Crystal, Symmetry, System, Theory, Remark, Result
Ti2CN, P4/mmm, "neutral titanium vacancy defect (Vac_Ti) (next to 4 C and 2 N), in-plane strain: +1% biaxial, plane: (001), cell size: 32 atoms, μ_i = μ_i(pure element)", DFT (LDA), doubtful: it includes the strain energy of another functional's geometry, E_f 7.28 eV
Ga2PAs, C2, "carbon substituting for phosphorus (C_P) (site 3 of 3), 1 of 9 replaced", DFT-PBE, -, lattice parameter a 5.568 angstrom; cell length b 16.75 angstrom; c lattice constant 5.559 angstrom; ⟨d⟩ from the doped site to its 4 NNs 2.054 angstrom; volume change per atom -2.755 %
PdPt3Hg2Te6, P-3m1, -, DFT-r2SCAN, -, theoretical bandgap 0.00 eV
B3P2N, Cmcm, "atomically thin sheet, layer count 1", DFT-HSE06, -, theoretical lowest direct bandgap 1.528 eV
W2Mo, Fmmm, "(010) surface, 6.7 Å film", EAM (force field), -, surface energy 2.43 J/m²
Ga2Al3P4As, R3m, "(11-20) surface, 7.8 Å film", DFT-PBEsol, -, theoretical bandgap 1.15 eV
Hf2Sn2S3Te5, Pm, -, PBE+D3(BJ), -, DOS within ~0.4 eV of E_F 0.336 states/eV per atom
MnFePBr, Pmm2, "atomically thin sheet, layer count 3", rVV10, -, net magnetic moment μ 0.98 μ_B/atom
SnBiSbS4, R3m, "sheet, 2 layers", rVV10, doubtful, electron affinity 5.36 eV
CsAlSO, Imma, -, MACE-MPA-0 (machine-learned potential), -, Debye temperature Θ_D from the average sound velocity 308.9 K
TaWN2, P3m1, -, DFT (LDA), doubtful, c lattice constant 6.130 angstrom
cubic aluminum phosphide, -, -, DFT-PBEsol, doubtful, elastic stiffness coefficient c11 128.2 GPa; elastic stiffness coefficient c12 66.43 GPa; Poisson's ratio from the Hill-averaged bulk and shear moduli 0.276; polycrystalline longitudinal sound velocity 7.939 km/s
LaPt2Si2, P4/nmm, -, DFT (LDA), -, DOS within ~0.4 eV of E_F 0.504 states/eV per atom
SnSiC2, P3m1, "P substituting for Si (site 1 of 3), 1 in 9", DFT-PBE, doubtful: it includes the strain energy of another functional's geometry, energy of substitution 1.98 eV
Al2TeSe, R3m, -, PBE+D3(BJ), -, lattice parameter a 3.901 angstrom; c lattice constant 24.92 angstrom; calculated density 3.953 g/cc; average distance from each atom to its closest neighbor 2.549 angstrom; average spacing between adjacent layers 8.306 angstrom
GeSiO4 (001), P2_1, 7.1 Å thick film, DFT-PBE, -, electron affinity 5.34 eV